Calculated properties

Co2ZnAl3 [P4/mmm]
functional: DFT-r2SCAN
g(EF): 0.22 per eV per atom

Zr3Pd2PtIn3 [P-62m]
functional: DFT-r2SCAN
g(EF): 0.32 per eV per atom

Zr2Rh3Al9 [C2/c]
functional: DFT-r2SCAN
g(EF): 0.14 per eV per atom

La3In [P63/mmc]
functional: DFT-r2SCAN
g(EF): 1.10 per eV per atom